DFT results

compound  space group  system  method  result  measured
zinc-blende CdS  F-43m  +1.5% shear strain between [110] and [001]  r2SCAN0  calculated minimum direct energy gap 3.003 eV  unstrained CdS (sphalerite, F-43m): band gap 2.42 eV (298 K)
orthorhombic Rb₃K₃OS₂  Fmm2  -  HSE06  calculated minimum direct energy gap 2.398 eV; directional harmonic mean hole mass ⟨1/mh*⟩⁻¹ 0.958 m_e  -